Computed values

F-adsorbed Au(111) (θ = 20.6 F/nm², initially adsorbate-free surface), reaction F(g) → F(surface), 0.87 nm² supercell by r2SCAN+rVV10 (remark: this method missed its lab check; a rebuilt layer, which a real surface needn't reach) -> average ΔE of reaction over the coverage range from zero to the present coverage -2.57 eV
S-adsorbed Ir(100) (θ = 10.2 S/nm², initially adsorbate-free surface), reaction S(g) → S(surface), 1.18 nm² supercell by RPBE//r2SCAN+rVV10 (remark: r2SCAN+rVV10 missed its lab check) -> average ΔE of reaction over the coverage range from zero to the present coverage -4.19 eV
surface formed by adsorbing 0.9 HF per nm² on fluorinated rutile GeO$_{2}$(110) with terminal and bridging F coverages of 5.6 and 5.6 nm⁻², respectively, reaction HF(g) → HF(surface, split or whole), 1.07 nm² supercell by r2SCAN+rVV10 (remark: not checked against measurements; sensitive to the slab's thickness) -> average ΔE of reaction over the coverage range from zero to the present coverage -0.35 eV
originally bare GaN(10$\bar{1}$0) in which 1.0 N per nm² were replaced by 3 F apiece, reaction N(surface) + 3 HF(g) → 3 F(surface) + NH3(g), 0.99 nm² supercell by rev-vdW-DF2//r2SCAN+rVV10 (remark: not checked against measurements) -> average ΔE of reaction over the coverage range from zero to the present coverage -3.80 eV
(000$\bar{1}$) face of 4H-SiC with one H on each top C atom, after adsorbing 6.1 HF units per nm², reaction HF(g) → HF(surface, split or whole), 0.98 nm² supercell by (RPA+rSE)@PBEsol//r2SCAN+rVV10 (remark: r2SCAN+rVV10 missed its lab check on metals; a rebuilt layer, which a real surface needn't reach; on the hexagonally stacked one of this polytype's two terraces) -> average ΔE of reaction over the coverage range from zero to the present coverage -1.31 eV
(111) surface of CoSi$_{2}$, terminated by a Si-Co-Si trilayer and initially bare, after adsorbing 0.9 I per square nanometre, reaction HI(g) → I(surface) + 1/2 H2(g), 1.10 nm² supercell by rev-vdW-DF2//r2SCAN+rVV10 (remark: not checked against measurements) -> average ΔE of reaction over the coverage range from zero to the present coverage -1.44 eV
Si(100)-(2×1) passivated with one Br per dimer atom, in which 5.1 Br/nm² have been swapped for F, reaction Br(surface) + 1/2 F2(g) → F(surface) + 1/2 Br2(g), 1.18 nm² supercell by r2SCAN+rVV10 (remark: this method missed its lab check on metals) -> average ΔE of reaction over the coverage range from zero to the present coverage -2.42 eV
initially bare tetragonal SrTiO3(001), TiO2-ended, after replacing 2.5 O per nm² by 2 F each, reaction O(surface) + 2 HF(g) → 2 F(surface) + H2O(g), 1.21 nm² cell by rev-vdW-DF2//r2SCAN+rVV10 (remark: not checked against measurements) -> average ΔE of reaction over the coverage range from zero to the present coverage -2.29 eV, average reaction energy from 0.8 per nm² to this coverage -2.27 eV
initially bare Rh(111), after adsorbing 8.0 N per nm², reaction NH3(g) → N(surface) + 3/2 H2(g), 0.75 nm² cell by rev-vdW-DF2//r2SCAN+rVV10 (remark: r2SCAN+rVV10 missed its lab check; r2SCAN+rVV10's magnetism here may be an artefact) -> average ΔE of reaction over the coverage range from zero to the present coverage 0.84 eV
AlN(10-10), with one NH2 on each top Al and one H on each top N, after adsorbing 8.6 HCl per nm², reaction HCl(g) → HCl(surface, split or whole), 0.93 nm² cell by RPBE//r2SCAN+rVV10 (remark: not checked against measurements; a rebuilt layer, which a real surface needn't reach) -> average ΔE of reaction over the coverage range from zero to the present coverage -0.94 eV, average reaction energy from 6.5 per nm² to this coverage -0.72 eV
mixed H/F-terminated Ge(111), made from the one-H-per-top-Ge-atom surface by replacing 4.8 H per nm² with F, reaction H(surface) + HF(g) → F(surface) + H2(g), 1.25 nm² supercell by r2SCAN+rVV10 (remark: this method missed its lab check on metals) -> average ΔE of reaction over the coverage range from zero to the present coverage -0.34 eV, average reaction energy from 2.4 per nm² to this coverage -0.29 eV
clean Si$_{0.5}$Ge$_{0.5}$(100)-p(2×2) with asymmetric dimers after uptake of 4.9 H/nm², reaction H(g) → H(surface), 1.23 nm² supercell by HSE06//r2SCAN+rVV10 (remark: r2SCAN+rVV10 missed its lab check on metals; one random arrangement of the alloy) -> average ΔE of reaction over the coverage range from zero to the present coverage -3.10 eV
HBr/α-MoO$_{3}$(010) adsorption system (7.0 molecules nm⁻², initially clean surface), reaction HBr(g) → HBr(surface, split or whole), 1.29 nm² supercell by HSE06//r2SCAN+rVV10 (remark: not checked against measurements; a rebuilt layer, which a real surface needn't reach; the slab may be too thin) -> average ΔE of reaction over the coverage range from zero to the present coverage -0.29 eV, average reaction energy from 5.4 per nm² to this coverage -0.37 eV
siloxane-bridged (0001) surface of α-quartz SiO$_{2}$, initially bare, after substitution of 2 Cl for each of 4.9 O atoms per nm², reaction O(surface) + Cl2(g) → 2 Cl(surface) + 1/2 O2(g), 1.44 nm² supercell by rev-vdW-DF2//r2SCAN+rVV10 (remark: not checked against measurements; a rebuilt layer, which a real surface needn't reach) -> average ΔE of reaction over the coverage range from zero to the present coverage 0.37 eV
H-adsorbed ZrN(100) (θ = 4.8 H/nm², initially adsorbate-free surface), reaction 1/2 H2(g) → H(surface), 0.84 nm² supercell by RPBE//r2SCAN+rVV10 (remark: not checked against measurements; a rebuilt layer, which a real surface needn't reach) -> average ΔE of reaction over the coverage range from zero to the present coverage 0.12 eV, average reaction energy from 2.4 per nm² to this coverage 0.22 eV